DFT results

At the r²SCAN level, the neutral Ta_{i} defect in YTaGe [I4/mmm] (30-atom cell, μ_i = μ_i(pure element)) shows a formation energy of 4.64 eV.

According to BLYP, the neutral Ir_{Ag} defect in Ru6IrAg [P4/mmm] (32-atom cell, μ_i = μ_i(pure element)) (remark: doubtful: it includes the strain energy of another functional's geometry) has a formation energy of -2.48 eV.

According to r²SCAN, a neutral Sc vacancy in ScHfZn2 [P4/mmm] (32-atom cell, from the pure elements) has a formation energy of 2.39 eV.

At the PET-MAD-S 1.6 (machine-learned potential) level, the neutral V_{Zr} defect in Zr3Ta2Ge3 [P63/mcm] (32-atom cell, μ_i = μ_i(pure element)) shows a formation energy of 3.06 eV.

According to r2SCAN+D3(BJ), the neutral V_{Se} defect (site 4 of 4) in Hf3ZrS2Se6 [P1] (36-atom cell, μ_i = μ_i(pure element)) has a formation energy of 3.54 eV.

At the GGA-PBEsol level, a neutral Cu-on-Sc antisite in ScNi4Cu [F-43m] (24-atom cell, from the pure elements) shows a formation energy of 3.21 eV.

At the GGA-PBEsol level, the neutral Zr_{Cu} defect in ZrRh2Cu [Fm-3m] (32-atom cell, μ_i = μ_i(pure element)) shows a formation energy of -1.97 eV.

At the GGA-PBEsol level, a neutral Mg-on-Ta antisite in Mg4Ta3MnN8 [R-3m] (32-atom cell, from the pure elements) shows a formation energy of 0.79 eV.

According to GGA-PBEsol, the neutral V_{Zn} defect (site 4 of 4) in ScHf3Zn8 [P3m1] (36-atom cell, μ_i = μ_i(pure element)) has a formation energy of 1.94 eV.

At the GGA-PBEsol level, a neutral Ir vacancy (site 2 of 2) in MnIr3 [I4/mmm] (32-atom cell, Mn-rich) shows a formation energy of 2.24 eV.

According to WC, a neutral Nb vacancy in Nb2Al [I4/mcm] (24-atom cell, Nb-rich) (remark: doubtful: it includes the strain energy of another functional's geometry) has a formation energy of 3.08 eV.

According to r2SCAN+D3(BJ), the neutral Pd_{Zn} defect in Ti2PdCu2Zn2 [R-3m] (28-atom cell, μ_i = μ_i(pure element)) (remark: doubtful: it includes the strain energy of another functional's geometry) has a formation energy of -0.01 eV.

At the MACE-MPA-0 (machine-learned potential) level, a neutral La vacancy in NaLaSe2 [R-3m] (52-atom cell, from the pure elements) shows a formation energy of 5.95 eV.

According to DFT-LDA, the neutral In_{i} defect in Co3In2O8 [C2/m] (26-atom cell, μ_i = μ_i(pure element)) (remark: doubtful: it includes the strain energy of another functional's geometry) has a formation energy of 1.66 eV.

At the MACE-MPA-0 (machine-learned potential) level, a neutral Ni-on-Cu antisite in Pd6NiCu [P4/mmm] (32-atom cell, from the pure elements) shows a formation energy of 0.37 eV.

According to GGA-PBEsol, the neutral V_{Sb} defect in InGa3As3Sb [R3m] (32-atom cell, μ_i = μ_i(pure element)) has a formation energy of 0.61 eV.

At the PET-OMAD-S (machine-learned potential) level, the neutral V_{Ag} defect (next to 2 Zn) in Ca2Ag5Zn2 [P4/mmm] (36-atom cell, μ_i = μ_i(pure element)) shows a formation energy of 0.63 eV.

According to r2SCAN+SOC, the neutral Rh_{Pd} defect in RhPd2Cu5 [I4/mmm] (32-atom cell, μ_i = μ_i(pure element)) (remark: doubtful: it includes the strain energy of another functional's geometry) has a formation energy of 0.59 eV.

According to DFT-LDA, a neutral Al vacancy (next to 4 N) in Al5N4As [Cm] (30-atom cell, from the pure elements) (remark: doubtful: it includes the strain energy of another functional's geometry) has a formation energy of 5.87 eV.

According to MACE-MPA-0 (machine-learned potential), the neutral V_{Be} defect in BeCdSe2 [I-42d] (32-atom cell, μ_i = μ_i(pure element)) has a formation energy of 2.12 eV.

At the r²SCAN level, the neutral Cu_{i} defect in YSO [Cmce] (36-atom cell, μ_i = μ_i(pure element)) shows a formation energy of 3.44 eV.

At the GGA-PBEsol level, the neutral V_{Mo} defect (next to 1 Al, 10 Mo and 3 Ti) in TiMo6Al [C2/m] (24-atom cell, μ_i = μ_i(pure element)) shows a formation energy of 3.62 eV.

According to GGA-PBEsol, a neutral H interstitial in In3Al4As7 [Cm] (42-atom cell, from the pure elements) has a formation energy of 1.37 eV.

According to BEEF-vdW, the neutral V_{Al} defect (next to 9 Al, 1 Fe and 1 Mn) in MnFeAl12 [Amm2] (28-atom cell, μ_i = μ_i(pure element)) (remark: doubtful: it includes the strain energy of another functional's geometry) has a formation energy of 1.47 eV.

According to HSE, the neutral In_{Pd} defect in Y2Rh3PdIn2 [P3m1] (32-atom cell, μ_i = μ_i(pure element)) (remark: doubtful: it includes the strain energy of another functional's geometry) has a formation energy of 0.66 eV.

At the MS-PBEl level, the neutral Al_{i} defect in YNi2Al2 [I4/mmm] (30-atom cell, μ_i = μ_i(pure element)) (remark: doubtful: it includes the strain energy of another functional's geometry) shows a formation energy of 2.23 eV.

At the r²SCAN level, the neutral V_{As} defect (site 1 of 2) in Y6As3TeS2 [C2/m] (36-atom cell, μ_i = μ_i(pure element)) shows a formation energy of 4.28 eV.

At the r²SCAN level, the neutral V_{I} defect in CsICl6 [R-3m] (32-atom cell, μ_i = μ_i(pure element)) (remark: doubtful: the cell's symmetry or starting geometry may have kept it from a lower structure) shows a formation energy of 5.22 eV.

At the r2SCAN+rVV10+SOC level, the neutral Sn_{Pb} defect (site 2 of 2) in Pb2CdSnS4 [Pmm2] (32-atom cell, μ_i = μ_i(pure element)) shows a formation energy of 0.32 eV.

At the MACE-MPA-0 (machine-learned potential) level, the neutral Zn_{Ti} defect in Ti2ZnAl3 [P63/mmc] (36-atom cell, μ_i = μ_i(pure element)) shows a formation energy of 1.39 eV.

At the MACE-MPA-0 (machine-learned potential) level, the neutral V_{Pd} defect (site 4 of 4) in YNb2Pd9 [I4/mmm] (24-atom cell, μ_i = μ_i(pure element)) shows a formation energy of 1.75 eV.

At the r²SCAN level, the neutral V_{Ti} defect in TiFePd4 [Cmmm] (36-atom cell, μ_i = μ_i(pure element)) (remark: doubtful) shows a formation energy of 3.10 eV.